Compound & Symmetry & System & Theory & Result \\
\hline
HfVS4 & P-3m1 & Cr dopant on a vanadium site, 1 of 4 replaced & rev-vdW-DF2 & lattice parameter a 3.465 Å; lattice parameter c 11.28 Å; average of the 6 shortest interatomic distances from the doping site 2.398 Å; change in cell volume per atom -0.044 % \\
chalcopyrite CuAlTe2 & - & Hg dopant on an Al site, 1 of 8 replaced & DFT-PBE & lattice parameter a 6.097 Å; lattice parameter c 12.26 Å; average of the 4 shortest interatomic distances from the doping site 2.833 Å; change in cell volume per atom 1.137 % \\
TiTaSi4 & F222 & - & DFT-PBE & lattice parameter a 4.819 Å; b-axis length 8.340 Å; lattice parameter c 8.618 Å \\
Ge5SiP6 & - & atomically thin sheet & DFT-PBEsol & lattice parameter a 3.599 Å; b-axis length 10.68 Å; average distance from each atom to its closest neighbor 2.327 Å; out-of-plane distance between the outermost atoms 4.875 Å; average distance between Si and its 4 nearest neighbours 2.311 Å \\